| compound | space group | system | theory | remark | result |
|---|---|---|---|---|---|
| face-centered cubic Au | - | substitutional Ta atom (Ta_Au) | DFT-PBEsol | this method missed its lab check | relaxation volume 0.6 Å³; slope of the defect formation energy versus biaxial strain in the (111) plane (tensile positive) -4 meV/%; slope of defect formation energy vs. axial tensile strain, uniaxial stress in the [100] direction 0 meV/% |
| InGaZnO4 (amorphous, quench rate = 270 K/ps) | - | O atom (neighbours Ga at 1.85 Å (which has 4 O), Ga at 1.96 Å (4 O), Zn at 2.00 Å (4 O); 2.29 Å from the defect) at an O vacancy (charge +2; the missing O was bonded to 1 In, 1 Ga and 1 Zn; nearest metals In at 1.9 Å, Zn at 2.0 Å, Ga at 2.5 Å, Ga at 3.1 Å and Ga at 3.3 Å) | LAK on r2SCAN geometries | such values missed their lab check; a learned potential made the glass | ¹⁷O quadrupole coupling constant (C_Q) 3.27 MHz; EFG tensor asymmetry 0.73 |
| bare W(110) | - | reaction MoOCl4 → MoOCl3* + Cl* at a full inhibitor layer of butylphosphonic acid (bound by BuPO3H2 → PC4H10O3* + ½ H2; 5.4 per nm²), less one molecule per cell,, 1.48 nm² cell, gas at 10 Pa | transition-state theory on optB88-vdW//r2SCAN+rVV10 | not checked against measurements; a product has no bond to the surface, and might desorb; each molecule is taken to wait as the bound ion; the adsorbed precursor is ionized, so this holds only at about one per cell; the inhibitors move aside, over an unknown barrier; the product can fall back, so it assumes a further step that takes 1 s; the reference layer relaxed to a lower form; with estimated vibrations | log10(net TOF / s⁻¹) at 250 °C, without competing reactions -2.6; log10(net TOF / s⁻¹) at 400 °C, without competing reactions -2.3; log10(net TOF / s⁻¹) at 550 °C, without competing reactions -2.1 |
| C15 YRh2 | - | structure optimized with r2SCAN | LAK | - | product of bulk resistivity and electron mean free path, ρ₀λ, for constant mean free path 16.1 ×10⁻¹⁶ Ω m² |
| bare Ru(0001) | - | reaction Ru(PhEt)(Et-chd) → Ru(PhEt)* + Et-chd* (Ru(PhEt)(Et-chd) = (1-ethyl-1,4-cyclohexadiene)(ethylbenzene)ruthenium) at a full inhibitor layer of butanethiol (bound by BuSH → C4H9S* + ½ H2; 5.7 per nm²), 1.57 nm² cell, gas at 10 Pa | transition-state theory on r2SCAN+rVV10 | not checked against measurements; a surface atom is drawn up, over an unknown barrier; from a constrained structure, not a true saddle; its electronic state is in doubt; with estimated vibrations | log10 of the first-order pre-exponential factor for reaction of the adsorbed species in s⁻¹ at 250 °C 15.0; log10(k/s⁻¹) from the adsorbed state at 250 °C -60.4 |
| Ti(CH3CH(CH3)OH)(CH3CH(CH3)O)3(NH) adsorbed on N/Ti-terminated TiN(100) | - | - | r2SCAN+rVV10//rev-vdW-DF2 | the same calculation in rev-vdW-DF2 missed its lab check | ΔEf (vs. Ti(s), CH4(g), H2O(g), NH3(g), H2(g)) 1.05 eV |
| ZrNiGa | P-62m | r2SCAN structure | PBEsol + Boltzmann transport with a constant relaxation time | the same calculation in r2SCAN missed its lab check on Hall coefficients for a constant mean free path; so anisotropic that a polycrystal's value can lie far from the mean | weak-field ordinary Hall coefficient at 295 K with the magnetic field along the a axis -2.53 ×10⁻¹⁰ m³/C; low-field ordinary Hall coeff. (295 K, B ∥ c, n-type negative) 28.8 ×10⁻¹⁰ m³/C; directional mean of the ordinary Hall coefficient for ωcτ ≪ 1 at 295 K (RH < 0 for electrons) 7.93 ×10⁻¹⁰ m³/C |
| diamond cubic Si | - | substitutional Ti atom (Ti_Si), charge -1, spin 1/2, about D2d symmetry, nucleus: Si with 4 Si at 2.34 to 2.36 Å, 5.98 Å from the atom with the most spin, mean of 8 alike | r2SCAN on HSE06 geometries | sensitive to the k-mesh | Voronoi atomic spin population ρ 0.004 electrons |